Relaxed structures from a DFT study of an adatom of Al on free-standing monolayer SnSe (puckered)

They can include metastable forms and reference structures, such as a clean host or a free molecule. Learned potentials proposed many of the starting structures, and made any amorphous part.

A slab (AlSe50Sn50, net moment 1 μB), relaxed in HSE06:
101
Lattice="20.9809 0 0 0 22.5508 0 0 0 19" pbc="T T F"
Sn 16.813 0.05 7.299
Sn 20.964 0.053 7.305
Sn 0.046 4.606 7.325
Sn 16.749 4.604 7.317
Sn 0.033 9.082 7.345
Sn 16.763 9.078 7.338
Sn 0.035 13.547 7.349
Sn 16.763 13.544 7.343
Sn 0.038 18.023 7.329
Sn 16.763 18.019 7.325
Sn 4.2 0.077 7.407
Sn 8.385 0.062 7.418
Sn 12.581 0.07 7.396
Sn 4.215 4.558 7.402
Sn 8.385 4.557 7.42
Sn 12.559 4.552 7.389
Sn 4.245 9.078 7.394
Sn 8.382 9.059 7.419
Sn 12.532 9.072 7.382
Sn 4.243 13.579 7.397
Sn 8.381 13.609 7.426
Sn 12.538 13.571 7.385
Sn 4.219 18.12 7.404
Sn 8.385 18.126 7.42
Sn 12.56 18.111 7.394
Se 18.885 20.715 7.412
Se 18.884 2.753 7.462
Se 2.127 7.189 7.544
Se 14.657 7.198 7.529
Se 18.885 7.211 7.503
Se 2.136 11.674 7.548
Se 14.651 11.682 7.537
Se 18.886 11.686 7.518
Se 18.888 16.17 7.513
Se 2.069 20.733 7.543
Se 14.719 20.741 7.536
Se 6.288 2.643 7.593
Se 10.489 2.645 7.587
Se 2.088 2.669 7.593
Se 14.695 2.678 7.577
Se 6.302 7.133 7.592
Se 10.475 7.138 7.585
Se 6.316 11.669 7.601
Se 10.462 11.678 7.594
Se 2.121 16.184 7.562
Se 6.294 16.214 7.597
Se 10.485 16.217 7.59
Se 14.667 16.194 7.552
Se 6.282 20.714 7.598
Se 10.498 20.717 7.591
Se 16.879 0.457 9.99
Se 20.878 0.46 9.992
Se 16.801 4.951 9.993
Se 20.955 4.951 9.999
Se 16.783 9.426 10.007
Se 20.976 9.429 10.014
Se 0.001 13.906 10.017
Se 16.778 13.906 10.012
Se 16.811 18.423 10.008
Se 20.953 18.422 10.012
Sn 18.879 20.162 10.005
Se 4.144 0.429 10.078
Se 8.394 0.419 10.085
Se 12.642 0.424 10.068
Sn 18.86 2.659 10.127
Se 4.164 4.913 10.071
Se 8.395 4.903 10.09
Se 12.621 4.906 10.06
Se 4.194 9.42 10.065
Se 8.396 9.411 10.088
Se 12.594 9.416 10.054
Se 4.196 13.942 10.065
Se 12.591 13.938 10.053
Se 8.396 13.976 10.092
Se 4.15 18.498 10.067
Se 8.395 18.479 10.087
Se 12.636 18.49 10.057
Sn 14.683 2.396 10.24
Sn 10.502 6.786 10.248
Sn 2.096 6.857 10.205
Sn 14.672 6.876 10.19
Sn 18.873 6.914 10.169
Sn 2.087 11.323 10.214
Sn 14.693 11.335 10.202
Sn 18.874 11.342 10.185
Sn 2.092 15.795 10.225
Sn 14.685 15.804 10.215
Sn 18.878 15.801 10.183
Sn 2.067 20.404 10.207
Sn 14.712 20.413 10.199
Sn 6.285 2.284 10.257
Sn 10.509 2.288 10.251
Sn 2.085 2.375 10.256
Sn 6.292 6.778 10.256
Sn 6.296 11.289 10.264
Sn 10.497 11.296 10.255
Sn 6.291 15.839 10.261
Sn 10.504 15.846 10.254
Sn 6.279 20.344 10.263
Sn 10.517 20.349 10.255
Al 18.875 22.447 11.701

A slab (AlSe50Sn50, charge -1), relaxed in r2SCAN+rVV10:
101
Lattice="20.8404 0 0 0 22.4615 0 0 0 19" pbc="T T F"
Se 18.608 20.957 7.322
Sn 16.571 0.289 7.353
Sn 0.006 0.074 7.492
Sn 12.475 0.093 7.673
Sn 0.033 4.601 7.724
Sn 16.655 4.578 7.663
Sn 16.652 17.859 7.669
Sn 8.272 0.031 7.792
Se 18.795 2.749 7.832
Sn 4.152 4.555 7.841
Sn 8.261 4.568 7.82
Sn 12.428 4.626 7.767
Sn 12.479 8.96 7.837
Sn 16.68 9.065 7.843
Sn 12.495 18.04 7.781
Se 14.583 20.752 7.844
Sn 0.02 9.108 7.889
Sn 4.166 9.139 7.944
Sn 8.291 9.08 7.908
Sn 8.38 13.41 7.938
Sn 12.503 13.481 7.89
Sn 16.672 13.507 7.907
Sn 8.325 18.004 7.892
Sn 4.037 22.389 7.876
Se 10.346 2.731 8.004
Se 14.568 2.749 7.995
Se 14.621 7.162 8.044
Sn 0.004 13.611 8.013
Sn 4.135 13.609 8.013
Se 14.546 16.1 8.048
Sn 4.148 17.842 7.972
Se 10.406 20.661 8.022
Se 2.083 2.703 8.066
Se 6.195 2.654 8.058
Se 10.461 7.057 8.084
Se 2.103 7.241 8.12
Se 18.785 7.216 8.054
Se 14.58 11.623 8.127
Se 10.439 16.175 8.115
Se 6.206 20.617 8.113
Se 6.198 7.223 8.151
Se 6.436 11.473 8.205
Se 10.48 11.584 8.201
Se 2.066 11.714 8.247
Se 18.769 11.676 8.183
Se 6.316 16.088 8.231
Se 18.705 16.057 8.21
Se 1.963 20.528 8.162
Se 2.307 15.828 8.402
Sn 20.677 18.09 8.359
Sn 18.913 19.954 9.812
Se 16.748 0.504 10.068
Se 20.705 0.442 10.184
Se 12.509 0.502 10.338
Se 16.713 4.896 10.342
Se 16.663 18.511 10.262
Se 8.326 0.442 10.445
Se 12.557 4.836 10.44
Se 20.835 4.93 10.405
Se 12.584 18.509 10.417
Se 4.096 0.417 10.517
Se 4.127 4.897 10.514
Se 8.279 4.909 10.494
Se 12.559 9.286 10.515
Se 16.674 9.379 10.517
Se 12.536 13.933 10.546
Se 8.38 18.449 10.541
Sn 14.655 20.441 10.52
Sn 14.565 2.393 10.648
Sn 18.736 2.45 10.554
Se 8.481 9.2 10.578
Se 4.147 9.438 10.625
Se 20.828 9.411 10.567
Se 16.605 13.845 10.573
Se 8.479 13.875 10.601
Se 4.227 18.387 10.615
Sn 2.004 2.274 10.712
Sn 6.204 2.275 10.715
Sn 10.403 2.334 10.658
Sn 14.585 6.72 10.698
Sn 10.356 6.804 10.746
Sn 18.754 6.785 10.703
Se 4.477 13.577 10.672
Se 20.761 13.919 10.699
Sn 14.588 15.787 10.728
Sn 10.465 20.329 10.694
Sn 2.07 6.792 10.76
Sn 6.221 6.778 10.798
Sn 14.589 11.219 10.785
Sn 18.737 11.27 10.834
Sn 10.477 15.815 10.778
Sn 6.277 20.284 10.782
Sn 10.458 11.102 10.851
Sn 2.069 11.288 10.892
Sn 6.24 11.321 10.87
Sn 6.344 15.621 10.888
Sn 18.671 15.751 10.885
Sn 2.081 20.102 10.862
Se 0.376 17.879 11.033
Sn 2.095 15.725 11.072
Al 18.626 22.004 11.678

A slab (AlSe50Sn50, charge -1, net moment 2 μB), relaxed in r2SCAN+rVV10:
101
Lattice="20.8404 0 0 0 22.4615 0 0 0 19" pbc="T T F"
Sn 0 0.048 7.177
Sn 0.002 4.584 7.309
Sn 4.203 4.563 7.293
Sn 16.639 4.564 7.291
Sn 4.196 9.04 7.307
Sn 8.362 9.037 7.3
Sn 12.48 9.037 7.299
Sn 16.647 9.039 7.306
Sn 0.002 9.056 7.312
Sn 8.349 13.511 7.339
Sn 12.492 13.51 7.338
Sn 4.095 0.05 7.446
Sn 16.749 0.051 7.448
Sn 8.334 4.49 7.356
Sn 12.507 4.49 7.355
Sn 0.001 13.536 7.388
Sn 4.18 13.545 7.386
Sn 16.66 13.543 7.384
Sn 8.341 18.031 7.435
Sn 12.502 18.032 7.435
Sn 8.29 0.012 7.453
Sn 12.552 0.012 7.452
Se 10.42 7.137 7.541
Se 2.091 7.186 7.547
Se 6.268 7.158 7.547
Se 14.574 7.158 7.545
Se 18.752 7.185 7.545
Se 10.42 11.596 7.513
Sn 0.001 18 7.5
Sn 4.18 17.994 7.536
Sn 16.663 17.995 7.531
Se 6.243 2.633 7.631
Se 10.421 2.614 7.625
Se 14.599 2.634 7.63
Se 2.111 2.742 7.61
Se 18.732 2.744 7.607
Se 2.097 11.661 7.588
Se 6.254 11.659 7.563
Se 14.587 11.657 7.561
Se 18.745 11.661 7.587
Se 6.282 16.128 7.63
Se 14.561 16.129 7.629
Se 2.084 16.118 7.687
Se 18.759 16.117 7.685
Se 10.422 16.173 7.658
Se 6.184 20.621 7.726
Se 10.421 20.638 7.693
Se 14.659 20.622 7.723
Se 1.986 20.671 7.697
Se 18.857 20.67 7.7
Se 20.838 0.751 9.83
Se 8.343 4.923 10.004
Se 12.499 4.924 10.003
Se 0.001 4.988 9.965
Se 4.188 4.967 9.953
Se 16.654 4.967 9.951
Se 0 9.409 9.978
Se 4.187 9.403 9.969
Se 8.345 9.395 9.956
Se 12.497 9.394 9.955
Se 16.655 9.403 9.967
Se 8.366 13.807 9.995
Se 12.478 13.806 9.994
Se 8.318 0.424 10.107
Se 12.524 0.423 10.106
Se 4.099 0.464 10.105
Se 16.743 0.466 10.106
Se 0.001 13.828 10.058
Se 4.194 13.865 10.056
Se 16.648 13.865 10.054
Se 8.336 18.389 10.107
Se 12.508 18.39 10.107
Sn 2.103 6.84 10.215
Sn 6.294 6.836 10.215
Sn 10.421 6.81 10.214
Sn 14.548 6.838 10.212
Sn 18.739 6.84 10.213
Sn 2.099 11.269 10.246
Sn 6.291 11.277 10.23
Sn 14.55 11.278 10.229
Sn 18.741 11.269 10.245
Sn 10.421 11.358 10.199
Se 4.254 18.168 10.219
Se 16.59 18.171 10.213
Se 0 18.261 10.187
Sn 6.224 2.299 10.303
Sn 10.421 2.288 10.297
Sn 14.617 2.3 10.301
Sn 2.163 2.483 10.3
Sn 18.677 2.489 10.297
Sn 2.09 15.709 10.344
Sn 10.423 15.657 10.305
Sn 18.752 15.71 10.342
Sn 6.213 15.827 10.309
Sn 14.63 15.828 10.308
Sn 2.001 20.236 10.369
Sn 6.216 20.187 10.383
Sn 14.629 20.189 10.38
Sn 18.839 20.236 10.372
Sn 10.422 20.265 10.352
Al 0.002 21.726 11.823

A slab (AlSe50Sn50, charge -1, net moment 2 μB), relaxed in HSE06:
101
Lattice="20.9809 0 0 0 22.5508 0 0 0 19" pbc="T T F"
Sn -0.001 0.036 7.201
Sn 4.223 9.061 7.249
Sn 8.418 9.066 7.237
Sn 12.564 9.066 7.236
Sn 16.759 9.061 7.249
Sn 8.395 4.496 7.321
Sn 12.587 4.496 7.321
Sn 0.001 4.593 7.291
Sn 4.239 4.576 7.268
Sn 16.742 4.576 7.268
Sn 0.001 9.082 7.262
Sn 8.405 13.54 7.274
Sn 12.577 13.539 7.275
Sn 0.001 13.592 7.348
Sn 4.203 13.6 7.342
Sn 16.779 13.6 7.343
Sn 8.344 0.002 7.445
Sn 12.638 0.003 7.444
Se 2.1 7.203 7.429
Se 6.304 7.173 7.423
Se 10.491 7.166 7.424
Se 14.678 7.173 7.423
Se 18.882 7.203 7.428
Se 10.491 11.609 7.362
Se 6.28 11.7 7.433
Se 14.703 11.7 7.433
Sn 8.403 18.088 7.408
Sn 12.579 18.088 7.408
Sn 4.121 0.038 7.458
Sn 16.861 0.037 7.458
Se 10.491 2.61 7.544
Se 2.13 2.749 7.528
Se 18.852 2.749 7.528
Se 2.106 11.709 7.468
Se 18.876 11.709 7.468
Se 6.333 16.175 7.522
Se 10.491 16.22 7.547
Se 14.649 16.174 7.522
Sn 4.226 18.046 7.52
Sn 16.756 18.047 7.516
Sn 0.001 18.094 7.516
Se 6.293 2.639 7.551
Se 14.689 2.639 7.551
Se 2.09 16.196 7.608
Se 18.892 16.195 7.606
Se 10.491 20.712 7.612
Se 6.222 20.693 7.668
Se 14.759 20.694 7.667
Se 1.998 20.76 7.71
Se 18.983 20.759 7.712
Se 0 0.778 9.829
Se 0.001 5.015 9.941
Se 4.221 4.994 9.923
Se 16.761 4.994 9.923
Se 0 9.441 9.927
Se 4.208 9.431 9.909
Se 8.389 9.426 9.889
Se 12.594 9.426 9.888
Se 16.775 9.431 9.908
Se 8.441 13.802 9.926
Se 12.539 13.8 9.927
Se 8.406 4.955 9.963
Se 12.576 4.956 9.963
Se 0.001 13.867 10.02
Se 4.213 13.915 10.014
Se 16.77 13.916 10.014
Se 8.378 0.42 10.095
Se 12.604 0.421 10.095
Se 4.142 0.489 10.104
Se 16.839 0.489 10.104
Sn 10.491 6.845 10.098
Sn 2.121 6.873 10.099
Sn 6.342 6.874 10.093
Sn 14.64 6.875 10.093
Sn 18.861 6.873 10.099
Sn 2.111 11.311 10.123
Sn 6.33 11.308 10.099
Sn 14.652 11.308 10.099
Sn 18.871 11.311 10.123
Sn 10.491 11.412 10.055
Se 8.404 18.44 10.081
Se 12.579 18.44 10.081
Sn 6.28 2.314 10.224
Sn 10.491 2.289 10.217
Sn 14.702 2.314 10.224
Sn 2.188 2.515 10.212
Sn 18.793 2.515 10.212
Sn 10.491 15.662 10.189
Sn 6.245 15.887 10.207
Sn 14.738 15.888 10.208
Se 4.347 18.159 10.199
Se 16.637 18.161 10.194
Se -0.001 18.346 10.204
Sn 2.102 15.759 10.258
Sn 18.88 15.76 10.256
Sn 6.265 20.224 10.319
Sn 14.718 20.224 10.318
Sn 10.492 20.332 10.268
Sn 2.027 20.307 10.382
Sn 18.953 20.305 10.384
Al 0.002 21.802 11.799

A slab (AlSe50Sn50, charge -2, net moment 1 μB), relaxed in r2SCAN+rVV10:
101
Lattice="20.8404 0 0 0 22.4615 0 0 0 19" pbc="T T F"
Se 2.138 2.625 7.21
Sn 0.101 4.436 7.24
Sn 4.131 4.424 7.179
Sn 16.644 4.531 7.223
Sn 0.018 9.013 7.23
Sn 4.185 8.995 7.212
Sn 8.325 9.025 7.206
Sn 12.469 9.037 7.199
Sn 16.678 9.038 7.229
Sn 8.342 13.526 7.235
Sn 12.497 13.534 7.242
Sn 0.028 22.447 7.21
Sn 8.307 4.439 7.301
Sn 12.512 4.479 7.302
Sn 4.169 13.572 7.316
Sn 16.674 13.567 7.33
Se 10.4 7.14 7.442
Se 10.424 11.614 7.407
Sn 0.011 13.578 7.364
Sn 8.336 18.084 7.404
Sn 12.514 18.061 7.414
Sn 8.26 0.004 7.468
Sn 12.573 0.003 7.476
Se 2.095 7.143 7.46
Se 6.263 7.153 7.462
Se 14.581 7.181 7.459
Se 18.76 7.182 7.464
Se 2.093 11.692 7.518
Se 6.235 11.687 7.456
Se 14.599 11.681 7.466
Se 18.768 11.693 7.523
Sn 4.195 18.029 7.505
Sn 16.674 18.025 7.535
Sn 16.822 0.018 7.586
Sn 3.971 0.179 7.605
Se 6.236 2.555 7.617
Se 10.432 2.619 7.601
Se 14.599 2.629 7.626
Se 18.705 2.713 7.575
Se 6.295 16.148 7.566
Se 14.572 16.145 7.573
Se 10.426 16.21 7.567
Se 18.772 16.146 7.726
Se 2.065 16.191 7.721
Sn 20.81 18.078 7.663
Se 10.439 20.637 7.704
Se 14.676 20.629 7.786
Se 6.172 20.666 7.768
Se 1.973 20.664 7.921
Se 18.921 20.721 8.104
Se 0.041 0.993 9.74
Se 12.491 9.407 9.847
Se 0.036 4.929 9.91
Se 4.155 4.868 9.867
Se 8.324 4.924 9.928
Se 12.488 4.985 9.932
Se 16.662 4.993 9.871
Se 0.013 9.403 9.892
Se 4.186 9.404 9.867
Se 8.339 9.423 9.851
Se 16.664 9.426 9.884
Se 8.368 13.821 9.882
Se 12.479 13.825 9.885
Se 0.016 13.845 10.039
Se 4.209 13.872 9.983
Se 16.643 13.855 9.998
Se 12.52 0.448 10.117
Se 8.331 0.453 10.117
Sn 2.122 6.734 10.136
Sn 6.182 6.748 10.126
Sn 10.381 6.831 10.114
Sn 18.827 6.799 10.128
Sn 14.558 6.869 10.123
Sn 6.271 11.276 10.122
Sn 14.56 11.286 10.128
Sn 10.406 11.351 10.088
Se 8.371 18.368 10.078
Se 12.504 18.361 10.096
Se 16.717 0.546 10.209
Sn 2.104 11.255 10.165
Sn 18.763 11.263 10.171
Sn 10.429 15.658 10.205
Sn 6.224 15.832 10.241
Se 16.566 18.142 10.185
Se 4.308 18.176 10.167
Se 4.158 0.404 10.273
Sn 6.199 2.329 10.305
Sn 10.417 2.302 10.278
Sn 14.6 2.344 10.31
Sn 18.666 2.589 10.289
Sn 14.645 15.849 10.255
Sn 10.435 20.245 10.349
Sn 2.117 15.707 10.359
Sn 18.734 15.692 10.366
Se 0.01 18.182 10.379
Sn 14.656 20.124 10.424
Sn 6.239 20.165 10.404
Sn 1.902 20.194 10.579
Sn 19.125 20.342 10.825
Sn 2.069 1.879 11.295
Al 0.293 22.129 11.821

A slab (AlSe50Sn50, charge -2, net moment 1 μB), relaxed in r2SCAN+rVV10:
101
Lattice="20.8404 0 0 0 22.4615 0 0 0 19" pbc="T T F"
Sn 4.194 9.035 7.11
Sn 8.366 9.024 7.053
Sn 12.472 9.026 7.053
Sn 16.647 9.035 7.108
Sn 0 9.061 7.144
Sn 8.348 13.507 7.097
Sn 12.491 13.504 7.094
Sn 4.196 4.535 7.165
Sn 8.32 4.451 7.202
Sn 12.52 4.451 7.2
Sn 16.645 4.537 7.162
Sn 0.001 4.551 7.214
Sn 4.18 13.566 7.214
Sn 16.66 13.564 7.211
Sn 0.002 22.415 7.208
Se 10.419 7.111 7.303
Se 6.26 7.157 7.345
Se 14.58 7.158 7.342
Se 10.42 11.575 7.255
Se 6.252 11.66 7.321
Se 14.587 11.656 7.317
Sn 0 13.585 7.278
Sn 8.332 18.051 7.318
Sn 12.511 18.051 7.317
Sn 8.262 0.007 7.393
Sn 12.58 0.006 7.392
Se 2.087 7.19 7.379
Se 18.755 7.19 7.377
Se 2.087 11.688 7.411
Se 18.755 11.688 7.409
Sn 4.175 17.992 7.448
Sn 16.666 17.99 7.446
Se 6.221 2.603 7.537
Se 10.421 2.59 7.502
Se 14.619 2.605 7.535
Se 18.726 2.744 7.548
Se 6.3 16.121 7.467
Se 14.542 16.121 7.466
Se 10.421 16.202 7.468
Sn 4.016 22.457 7.506
Sn 16.828 22.458 7.503
Se 2.115 2.743 7.551
Se 2.085 16.117 7.644
Se 18.755 16.113 7.642
Sn -0.001 18.026 7.635
Se 10.421 20.65 7.606
Se 6.158 20.62 7.695
Se 14.686 20.621 7.694
Se 1.933 20.636 7.964
Se 18.908 20.637 7.96
Se 8.351 9.402 9.695
Se 12.488 9.4 9.694
Se 8.384 13.773 9.742
Se 12.458 13.771 9.74
Se 20.837 0.861 9.797
Se 4.201 5.013 9.809
Se 8.348 4.957 9.826
Se 12.492 4.959 9.824
Se 16.639 5.014 9.806
Se 0 9.431 9.803
Se 4.196 9.425 9.761
Se 16.645 9.426 9.76
Se 0 5.045 9.854
Sn 10.42 11.36 9.946
Se 4.236 13.817 9.877
Se 16.603 13.811 9.874
Se 8.318 0.441 10.036
Se 12.524 0.44 10.035
Sn 10.42 6.85 9.985
Sn 6.305 6.874 10.018
Sn 14.535 6.877 10.015
Sn 18.728 6.883 10.049
Sn 6.299 11.305 9.993
Sn 14.542 11.307 9.991
Se 0 13.814 9.956
Se 8.355 18.363 9.996
Se 12.489 18.364 9.995
Se 4.103 0.509 10.131
Se 16.737 0.512 10.129
Sn 2.111 6.883 10.05
Sn 2.109 11.294 10.063
Sn 18.731 11.294 10.061
Sn 10.422 15.614 10.097
Se 4.303 18.083 10.104
Se 16.54 18.081 10.102
Sn 6.218 2.323 10.219
Sn 10.421 2.297 10.18
Sn 14.622 2.324 10.218
Sn 6.207 15.826 10.152
Sn 14.635 15.822 10.151
Sn 2.158 2.532 10.264
Sn 18.679 2.535 10.262
Sn 2.112 15.691 10.294
Sn 18.729 15.694 10.293
Se 20.834 17.978 10.344
Sn 6.189 20.106 10.334
Sn 14.656 20.106 10.332
Sn 10.422 20.246 10.253
Sn 1.704 20.24 10.658
Sn 19.137 20.243 10.656
Al 0.004 22.064 11.947

A slab (AlSe50Sn50, charge -2, net moment 1 μB), relaxed in r2SCAN+rVV10:
101
Lattice="20.8404 0 0 0 22.4615 0 0 0 19" pbc="T T F"
Se 18.628 20.96 7.325
Sn 16.591 0.289 7.366
Sn 0.034 0.081 7.514
Sn 12.473 0.087 7.693
Sn 0.057 4.606 7.747
Sn 16.667 4.58 7.677
Sn 16.676 17.865 7.699
Sn 8.245 0.04 7.822
Se 18.806 2.749 7.83
Sn 8.24 4.575 7.845
Sn 12.413 4.618 7.772
Sn 12.457 8.968 7.846
Sn 12.48 18.05 7.795
Se 14.594 20.748 7.845
Sn 4.163 4.581 7.873
Sn 0.042 9.124 7.917
Sn 8.285 9.098 7.925
Sn 16.678 9.061 7.855
Sn 12.493 13.486 7.905
Sn 16.677 13.518 7.922
Sn 8.309 18.021 7.934
Sn 4.056 22.42 7.906
Se 10.333 2.715 7.997
Se 14.576 2.747 7.98
Se 14.61 7.162 8.021
Se 18.796 7.221 8.045
Sn 4.164 9.156 7.979
Sn 8.355 13.449 7.971
Se 14.549 16.118 8.044
Sn 4.136 17.879 8.035
Se 10.399 20.656 8.026
Se 6.183 2.631 8.068
Se 2.096 2.697 8.079
Se 10.458 7.043 8.069
Se 2.107 7.233 8.134
Se 14.578 11.627 8.119
Sn 0.005 13.61 8.053
Sn 4.148 13.63 8.054
Se 10.434 16.174 8.129
Se 6.199 20.593 8.136
Se 6.197 7.214 8.155
Se 6.441 11.466 8.219
Se 10.469 11.59 8.186
Se 18.762 11.671 8.184
Se 18.71 16.034 8.227
Se 1.981 20.511 8.166
Se 2.077 11.704 8.262
Se 6.311 16.079 8.26
Se 2.307 15.822 8.432
Sn 20.69 18.098 8.386
Sn 18.931 19.966 9.815
Se 16.75 0.495 10.077
Se 20.701 0.442 10.201
Se 16.679 18.488 10.294
Se 12.52 0.494 10.353
Se 12.561 4.814 10.441
Se 16.708 4.892 10.352
Se 20.827 4.928 10.423
Se 12.591 18.501 10.433
Se 4.091 0.416 10.548
Se 8.324 0.438 10.471
Sn 18.71 2.475 10.549
Se 4.128 4.905 10.542
Se 8.288 4.905 10.512
Se 12.561 9.267 10.523
Se 16.657 9.356 10.525
Sn 14.67 20.449 10.52
Sn 10.415 2.339 10.648
Sn 14.565 2.429 10.634
Se 8.504 9.2 10.59
Se 20.817 9.407 10.592
Se 16.587 13.825 10.59
Se 8.497 13.875 10.634
Se 12.552 13.916 10.56
Se 8.39 18.451 10.579
Sn 1.988 2.276 10.722
Sn 6.204 2.275 10.727
Sn 10.376 6.828 10.732
Sn 14.565 6.752 10.675
Sn 18.736 6.812 10.693
Se 4.15 9.44 10.656
Se 4.494 13.57 10.71
Se 20.742 13.894 10.734
Sn 14.594 15.831 10.72
Se 4.209 18.396 10.674
Sn 10.486 20.342 10.695
Sn 2.052 6.792 10.775
Sn 6.234 6.777 10.799
Sn 10.488 11.13 10.834
Sn 14.582 11.255 10.773
Sn 18.7 11.279 10.833
Sn 10.511 15.821 10.788
Sn 6.275 20.281 10.805
Sn 2.055 11.288 10.903
Sn 6.256 11.316 10.883
Sn 6.361 15.62 10.912
Sn 18.639 15.755 10.897
Sn 2.032 20.106 10.861
Sn 2.077 15.701 11.097
Se 0.356 17.841 11.06
Al 18.616 22.001 11.675

A slab (AlSe50Sn50, charge -2, net moment 1 μB), relaxed in HSE06:
101
Lattice="20.9809 0 0 0 22.5508 0 0 0 19" pbc="T T F"
Sn 4.223 9.065 7.12
Sn 8.424 9.054 7.066
Sn 12.558 9.055 7.066
Sn 16.759 9.066 7.119
Sn 8.407 13.545 7.12
Sn 12.575 13.545 7.119
Sn 8.379 4.464 7.199
Sn 12.602 4.464 7.198
Sn 0.001 4.572 7.218
Sn 4.228 4.554 7.17
Sn 16.755 4.555 7.168
Se 10.491 7.136 7.243
Sn 0.001 9.094 7.151
Se 10.492 11.61 7.197
Sn 4.211 13.611 7.234
Sn 16.772 13.611 7.232
Sn 0.001 22.518 7.175
Se 2.097 7.211 7.309
Se 6.3 7.176 7.275
Se 14.682 7.177 7.274
Se 18.885 7.212 7.309
Se 6.29 11.695 7.262
Se 14.692 11.696 7.26
Sn 0.002 13.63 7.295
Sn 8.392 18.106 7.329
Sn 12.59 18.106 7.328
Se 10.491 2.589 7.435
Se 2.102 11.728 7.352
Se 18.881 11.728 7.351
Se 6.34 16.18 7.42
Se 10.491 16.247 7.414
Se 14.644 16.181 7.417
Sn 8.318 22.546 7.395
Sn 12.665 22.546 7.393
Se 6.27 2.609 7.467
Se 14.712 2.61 7.466
Se 18.849 2.75 7.484
Se 2.133 2.75 7.487
Sn 4.215 18.053 7.474
Sn 16.771 18.053 7.469
Se 10.491 20.72 7.542
Sn 4.041 22.538 7.5
Sn 16.94 22.538 7.497
Se 2.101 16.177 7.583
Se 18.882 16.175 7.581
Sn 0.001 18.084 7.646
Se 6.199 20.686 7.637
Se 14.782 20.686 7.633
Se 1.931 20.724 7.905
Se 19.049 20.724 7.901
Se 8.402 9.418 9.708
Se 12.581 9.418 9.708
Se 0 0.849 9.764
Se 4.23 5.024 9.813
Se 8.408 4.968 9.822
Se 12.575 4.968 9.821
Se 16.753 5.024 9.811
Se 4.22 9.445 9.772
Se 16.762 9.446 9.771
Se 0 9.458 9.81
Se 8.451 13.793 9.765
Se 12.534 13.795 9.764
Se 0 5.054 9.856
Sn 6.353 6.894 9.947
Sn 10.491 6.867 9.921
Sn 14.63 6.894 9.946
Sn 6.344 11.332 9.931
Sn 14.639 11.333 9.93
Sn 10.492 11.398 9.888
Se 4.266 13.859 9.897
Se 16.718 13.859 9.895
Se 8.378 0.435 10.034
Se 12.606 0.434 10.032
Sn 2.128 6.9 9.98
Sn 18.854 6.901 9.979
Sn 2.124 11.327 10.002
Sn 18.859 11.328 10.001
Se 0.001 13.859 9.971
Sn 10.491 15.651 10.044
Se 8.418 18.424 10.005
Se 12.566 18.424 10.004
Se 4.143 0.516 10.116
Se 16.838 0.516 10.113
Sn 6.264 2.328 10.149
Sn 10.492 2.299 10.113
Sn 14.719 2.329 10.147
Sn 6.248 15.886 10.105
Sn 14.735 15.887 10.103
Se 4.359 18.129 10.13
Se 16.625 18.128 10.125
Sn 2.173 2.533 10.189
Sn 18.808 2.533 10.186
Sn 2.132 15.743 10.231
Sn 18.853 15.745 10.23
Sn 10.492 20.326 10.19
Sn 6.246 20.175 10.278
Sn 14.738 20.175 10.275
Se 0 18.03 10.353
Sn 1.693 20.303 10.597
Sn 19.292 20.305 10.593
Al 0.004 22.13 11.934

A slab (AlSe50Sn50, charge +2, net moment 1 μB), relaxed in HSE06:
101
Lattice="20.9809 0 0 0 22.5508 0 0 0 19" pbc="T T F"
Sn 0.011 9.072 7.224
Sn 16.774 9.072 7.224
Sn 16.807 0.066 7.32
Sn 20.958 0.066 7.32
Sn 4.206 4.531 7.309
Sn 8.392 4.527 7.32
Sn 12.578 4.532 7.308
Sn 0.031 4.591 7.252
Sn 16.753 4.591 7.252
Sn 8.392 9.037 7.267
Sn 4.219 9.056 7.25
Sn 12.566 9.056 7.25
Sn 0.011 13.561 7.26
Sn 4.213 13.575 7.287
Sn 8.392 13.59 7.308
Sn 12.572 13.575 7.287
Sn 16.773 13.561 7.26
Sn 0.012 18.051 7.318
Sn 16.772 18.051 7.318
Sn 8.392 0.04 7.388
Sn 4.192 0.062 7.382
Sn 12.593 0.062 7.382
Se 18.883 2.726 7.42
Se 2.114 7.183 7.422
Se 14.67 7.183 7.422
Se 18.883 7.19 7.405
Se 2.117 11.687 7.431
Se 14.667 11.687 7.431
Se 18.883 11.688 7.413
Sn 4.201 18.114 7.37
Sn 8.392 18.116 7.384
Sn 12.583 18.114 7.37
Se 18.883 20.724 7.439
Se 6.292 2.646 7.532
Se 10.493 2.646 7.532
Se 2.089 2.661 7.541
Se 14.696 2.661 7.541
Se 6.3 7.153 7.461
Se 10.484 7.153 7.461
Se 6.306 11.698 7.466
Se 10.478 11.698 7.466
Se 2.103 16.208 7.512
Se 6.289 16.232 7.534
Se 10.495 16.232 7.534
Se 14.682 16.208 7.512
Se 18.883 16.186 7.485
Se 2.066 20.74 7.54
Se 14.719 20.74 7.54
Se 6.283 20.718 7.572
Se 10.502 20.718 7.572
Se 16.796 4.967 9.932
Se 20.97 4.967 9.933
Se 0.001 9.428 9.911
Se 4.196 9.416 9.939
Se 12.588 9.416 9.939
Se 16.783 9.428 9.911
Se 0.005 13.901 9.949
Se 16.779 13.901 9.949
Se 16.876 0.5 10.007
Se 20.889 0.501 10.008
Se 4.18 4.931 9.984
Se 8.392 4.92 9.997
Se 12.605 4.931 9.984
Se 8.392 9.414 9.954
Se 4.196 13.926 9.976
Se 8.392 13.944 9.995
Se 12.588 13.926 9.976
Se 16.806 18.445 10.014
Se 20.959 18.446 10.014
Se 4.162 18.485 10.046
Se 12.622 18.485 10.046
Sn 18.882 20.164 10.041
Se 4.166 0.441 10.056
Se 8.392 0.424 10.059
Se 12.619 0.441 10.056
Sn 18.882 2.632 10.096
Sn 6.303 6.812 10.135
Sn 10.482 6.812 10.135
Sn 2.122 6.863 10.093
Sn 14.662 6.864 10.093
Sn 18.883 6.892 10.079
Sn 2.103 11.313 10.098
Sn 6.299 11.3 10.129
Sn 10.485 11.3 10.129
Sn 14.682 11.313 10.098
Sn 18.883 11.316 10.081
Se 8.392 18.461 10.061
Sn 6.303 2.307 10.215
Sn 10.482 2.307 10.215
Sn 2.132 2.384 10.223
Sn 14.653 2.384 10.223
Sn 2.107 15.774 10.179
Sn 6.297 15.82 10.2
Sn 10.487 15.82 10.2
Sn 14.677 15.775 10.178
Sn 18.882 15.764 10.158
Sn 2.103 20.384 10.216
Sn 14.681 20.384 10.216
Sn 6.291 20.34 10.252
Sn 10.493 20.339 10.252
Al 18.883 22.474 11.776
